Simulation summary

With r²SCAN+rVV10, we obtain for C15H11MnN12 (P-1) a magnetic moment on the manganese atom of 3.28 μB.

With r2SCAN meta-GGA, we obtain for Ti6Fe5Zn (Immm) a magnetic moment on the zinc atom of -0.07 μB.

Calculations on CrCuRhSe4 (Imma, No. 74) with r2SCAN meta-GGA yield a magnetic moment on the copper atom of -0.11 μB, a magnetic moment on the chromium atom of 2.81 μB and a magnetic moment on the rhodium atom of -0.04 μB.

Calculations on IrLiO6Pb2 (R3, No. 146) with r2SCAN meta-GGA yield a magnetic moment on the iridium atom of 0.29 μB.

Calculations on NiPd9Sn2 (P4/mmm, No. 123) with r2SCAN meta-GGA yield a magnetic moment on the nickel atom of 1.28 μB.

With r2SCAN meta-GGA, we obtain for Ba3O6Pt (C2/m, No. 12) a magnetic moment on the platinum atom of 0.63 μB.

With r²SCAN+U, we obtain for F5MnRa (P212121, No. 19) a magnetic moment on the manganese atom of 3.28 μB.

With r2SCAN meta-GGA, we obtain for CeLi3Sc2Se6 (C2/m, No. 12) a magnetic moment on the cerium atom of 1.01 μB.

With r²SCAN+U+rVV10, we obtain for Cl8CrKSn2 (P-1, No. 2) a magnetic moment on the chromium atom of 2.72 μB.

Calculations on AmB2Li4O6 (P42/mnm, No. 136) with r2SCAN meta-GGA yield a magnetic moment on the americium atom of 6.14 μB.

Calculations on NpO8PuY2 (Pmmm, No. 47) with r2SCAN meta-GGA yield a magnetic moment on the neptunium atom of 1.32 μB and a magnetic moment on the plutonium atom of 3.53 μB.

With r²SCAN+U, we obtain for CoCu2Mn3O24P6 (P1, No. 1) a magnetic moment on the cobalt atom of 3.04 μB.